Simulation summary

[HSE06] Sn3GeSi12 [Cm], Ga(Sn) defect (next to 3 Si and 1 Sn), substitution level 1/9 (remark: doubtful: it includes the strain energy of another functional's geometry): substitution energy E_sub = -0.54 eV
[r2SCAN+SOC] Y4SiSeS2 [P2/m], Hf(Y) defect (next to 3 S, 1 Se and 2 Si), substitution level 1/16 (remark: doubtful: it includes the strain energy of another functional's geometry): substitution energy E_sub = 1.74 eV
[r2SCAN] hexagonal BaTiO3 [P63/mmc], vanadium dopant on a titanium site (site 1 of 2), substitution level 1/6 (remark: doubtful: the cell's symmetry or starting geometry may have kept it from a lower structure): substitution energy E_sub = 2.36 eV
[optPBE-vdW] TaS2, Br(S) defect in a sheet, substitution level 1/24 (remark: doubtful: it includes the strain energy of another functional's geometry): substitution energy E_sub = -0.20 eV
[r2SCAN+rVV10] Mn4Al13Si4 [I-4m2], Cu substituting for Mn, 1 in 8 (remark: doubtful): substitution energy E_sub = 1.48 eV
[vdW-DF-cx] Ir3Si [I4/mcm], Ta substituting for Ir (13-fold site), 1 in 24 (remark: doubtful: it includes the strain energy of another functional's geometry): substitution energy E_sub = -1.03 eV
[HSE06] Sr2Pt4Ga3Sn [P-4m2], Pb(Sn) defect, substitution level 1/4: substitution energy E_sub = 0.81 eV
[r2SCAN+rVV10] NiAg7 [Fm-3m], Cd(Ag) defect (next to 12 Ag), substitution level 1/28: substitution energy E_sub = -0.19 eV
[r2SCAN] V3Sn [P4/mmm], Pb(Sn) defect, substitution level 1/8: substitution energy E_sub = 1.12 eV
[MACE-MPA-0+D3(BJ) (machine-learned potential)] BaGe7P12 [R-3], Pb(P) defect (site 1 of 2), substitution level 1/24: substitution energy E_sub = 1.03 eV
[HSE06] Y3ZnAl2 [P4/mmm], Ni(Al) defect, substitution level 1/8 (remark: doubtful: it includes the strain energy of another functional's geometry): substitution energy E_sub = 0.53 eV
[HSE06] Nb2GaC MAX phase [P63/mmc], Sn substituting for Ga, 1 in 8: substitution energy E_sub = 0.47 eV
[r2SCAN+SOC] YbPdCu4 [F-43m], Y substituting for Yb, 1 in 4: substitution energy E_sub = -0.26 eV
[HSE06+D3(BJ)] WMoS3Se [P-6m2], Ti substituting for W (site 2 of 2), 1 in 6 (remark: doubtful: it includes the strain energy of another functional's geometry): substitution energy E_sub = -0.46 eV
[HSE06] Fr2LuAgBr6 [I4/mmm], Cl(Br) defect, substitution level 1/18 (remark: doubtful: it includes the strain energy of another functional's geometry): substitution energy E_sub = -0.36 eV
[r2SCAN+SOC] Y2PdIn8 [P4/mmm], Sn(In) defect (site 1 of 3), substitution level 1/24 (remark: doubtful: it includes the strain energy of another functional's geometry): substitution energy E_sub = 0.09 eV